{"compound": "SiSeS", "space_group": "C2/m", "system": "holes", "method": "r2SCAN with spin–orbit coupling", "(PF/τ)_max (300 K) [×10¹⁰ W/(m K² s)]": 10, "(PF/τ)_max (600 K) [×10¹⁰ W/(m K² s)]": 22, "(PF/τ)_max (900 K) [×10¹⁰ W/(m K² s)]": 31}